{"formula": "a (10-11) grain boundary in Ru with O in hole 2", "xc": "r²SCAN (our DFT code, on a learned potential's structure, mesh ang: 32)", "segregation energy per defect [eV]": -1.42, "EGB [J m-2]": -1.12}
{"formula": "a Σ5 twist (100) grain boundary in W with N in hole 2", "xc": "r²SCAN (our DFT code, on a learned potential's structure, coarse mesh)", "segregation energy per defect [eV]": -3.33, "EGB [J m-2]": 2.03}
{"formula": "(100) twist boundary (Σ5) of copper", "xc": "LDA (CP2K, on a learned potential's structure, mesh ang: 28, transmission mesh ang: 130)", "RA [fΩ m²]": 0.157}
{"formula": "Si hop via Si(0)–Si(I)–O at the +3.2%-strained (110) Si/SiO2 boundary (model C, entry no. 47: r(Si–Si) = 2.35 Å, θ(Si–O–Si) = 141°)", "xc": "HSE", "formation energy with respect to the atom in crystalline silicon [eV]": 4.17, "reaction energy of the hop [eV]": -1.63, "migration barrier [eV]": 0.7}
{"formula": "a Σ11(332) grain boundary in Mo", "xc": "LDA (VASP, on a learned potential's structure, mesh ang: 32)", "EGB [J m-2]": 1.878}
{"formula": "co-doped Rh Σ3(111) GB (Cl on the open host site, F on the compact host site, 3-fold cell)", "xc": "LDA (CP2K, on a learned potential's structure)", "RA [fΩ m²]": 0.938}
{"formula": "oxygen on Os(0001), after 30 L of O2 at 400 K", "xc": "the mean of r²SCAN and BEEF-vdW", "Ead of the most recently adsorbed O atoms [eV]": -1.77, "integral adsorption energy per O atom [eV]": -2.25}
{"formula": "Σ27(115) grain boundary in Ir (structure 2) with C at interstitial site 1", "xc": "r²SCAN", "segregation energy per defect [eV]": -2.07, "EGB [J m-2]": 0.0800, "excess volume per unit grain boundary area [Å]": 0.536}
{"formula": "B migration along the Si⁰–Si²⁺–O path at the Si(001)/SiO2 interface (model A, entry 34, Si–Si distance 2.38 Å, Si–O–Si angle 142°)", "xc": "r²SCAN (VASP, relaxed, mesh: 4)", "reaction energy of the hop [eV]": -0.400}
{"formula": "As-for-Ge substitution at plane 4, site 3 (1 Ge + 3 Si coordination) in a-Ti0.50(Si,Ge)0.50-on-Si0.5Ge0.5 contact sample 2", "xc": "r²SCAN (VASP, unrelaxed)", "E_seg relative to the bulk [eV]": -0.3, "change in n-type Schottky barrier height [eV]": -0.415}
{"formula": "Se-for-Si substitution in layer 3 of a-Ti0.33(Si,Ge)0.67/Si0.5Ge0.5 interface sample 4 (site 1, NN: 3 Ge + 1 Si)", "xc": "r²SCAN (VASP, relaxed, k points: 4)", "E_seg relative to the bulk [eV]": -1.18, "change in n-type Schottky barrier height [eV]": -0.552, "ΔV (doped − undoped) [Å^3]": 5.46}
{"formula": "wide sample 1 of the Si/amorphous Ti0.50Si0.50 interface with As in place of Si at site 7 of layer 2 (surrounded by 2 Ti and 4 Si)", "xc": "HSE06 (VASP, unrelaxed, spin: True)", "E_seg relative to the bulk [eV]": -0.53, "change in n-type Schottky barrier height [eV]": -0.105}